First-principles data

Y3MgTl2 (space group P-3m1) / LAK (remark: doubtful: it includes the strain energy of another functional's geometry) / energy of mixing from YTl and YMg in the Pm-3m structure -47.81 meV/atom